Simulation summary

| Formula | Symmetry | System | Method | Remark | Largest shift of a host atom [Å] |
|---|---|---|---|---|---|
| ScSnF₅ | C2/c | neutral interstitial scandium, 28 atoms/cell | PBEsol | - | 1.691 |
| Ag₇Cu | I4/mmm | neutral interstitial copper, 32 atoms/cell | r²SCAN | - | 1.076 |
| Ti₄CuSi₄ | C2/m | neutral interstitial titanium, 27 atoms/cell | r²SCAN | - | 1.096 |
| InGaF₆ | P3̄1c | neutral hydrogen interstitial, 48 atoms/cell | r²SCAN | - | 0.314 |
| Mg2SiO4 | I-42d | neutral Si interstitial, 56-atom cell | HSE06 | - | 1.074 |
| CdSn₃Zn₂O₆ | Cm | neutral interstitial oxygen, 24 atoms/cell | r²SCAN+D3(BJ) | - | 0.441 |
| MgAu₈Ga₂ | P1̄ | neutral interstitial gallium, 33 atoms/cell | r²SCAN | - | 1.079 |
| Zr6TiC7 | R-3m | neutral N interstitial, 42-atom cell | r²SCAN | - | 0.494 |
| cubic perovskite TlMnCl₃ | Pm3̄m | neutral lithium interstitial, 30 atoms/cell | r²SCAN | - | 0.734 |
| Hf₂Ta₃Mo₃C₈ | P1 | neutral tantalum-on-hafnium antisite (site 1 of 2), 32 atoms/cell | r²SCAN | doubtful: the cells may differ in a second way, such as a distortion that only some of them made, so their differences needn't come from the stated change | 0.135 |
| LiScPb2O6 | R3 | neutral O interstitial, 40-atom cell | r²SCAN | - | 0.498 |
| Mg2Rh4SnGe | P4/mmm | neutral O interstitial, 32-atom cell | r²SCAN | - | 0.430 |
| Ca2Au3Zn4Sn | P-4m2 | neutral B interstitial, 30-atom cell | r²SCAN | - | 1.472 |
| Ca₆FeN₅ | P6₃/mcm | neutral fluorine interstitial, 24 atoms/cell | r²SCAN | - | 2.203 |
| CsSrN₉ | C2/c | neutral argon interstitial, 44 atoms/cell | r²SCAN | - | 1.837 |
| HgZnC₄N₄Se₄ | P1 | neutral interstitial selenium, 28 atoms/cell | HSE06 | - | 1.149 |
| Sr₂SnI₆ | R3̄m | neutral hydrogen interstitial, 36 atoms/cell | r²SCAN+D3(BJ) | - | 0.213 |
| Nb₂Ni₂GeSi | P4mm | neutral helium interstitial, 24 atoms/cell | r²SCAN | - | 0.132 |
| In₂Al₃P₄Sb | Cm | neutral hydrogen interstitial, 30 atoms/cell | r²SCAN | - | 1.030 |
| Ru₂Co₃Ni | Pm | neutral boron interstitial, 36 atoms/cell | r²SCAN | - | 0.172 |
| Sc₆GeSe₂S₃ | C2/m | neutral interstitial scandium, 36 atoms/cell | r²SCAN | - | 1.385 |
| La₈SiBi₅ | I4̄ | neutral interstitial silicon, 28 atoms/cell | r²SCAN | - | 1.071 |
| CaMnF₆ | P312 | neutral interstitial manganese, 24 atoms/cell | r²SCAN | - | 0.367 |
| TiMo6Al | C2/m | neutral C interstitial, 24-atom cell | r²SCAN | - | 0.373 |
| WMo₂VSe₈ | P3m1 | neutral interstitial tungsten, 36 atoms/cell | r²SCAN+rVV10 | - | 1.971 |
| PtAgBi₂O₆ | R3 | neutral nitrogen interstitial, 30 atoms/cell | PBEsol | - | 0.630 |
| Ra₂LuSbO₆ | Fm3̄m | neutral interstitial lutetium, 30 atoms/cell | PBEsol | - | 0.595 |
| Zn₂Ti₃O₈ | C2/m | neutral lithium interstitial, 26 atoms/cell | r²SCAN | - | 0.286 |
| Sr₃LaFe₄O₁₂ | Im3̄m | neutral carbon interstitial, 40 atoms/cell | r²SCAN | - | 0.864 |
| HfZr₃N₂ | P3̄m1 | neutral interstitial zirconium, 36 atoms/cell | r²SCAN | - | 0.274 |
| Sc₃As₂Te | I4/mmm | neutral interstitial scandium, 30 atoms/cell | r²SCAN | - | 0.460 |
| Ca₅Ag | C2/m | neutral interstitial silver, 36 atoms/cell | r²SCAN | - | 0.198 |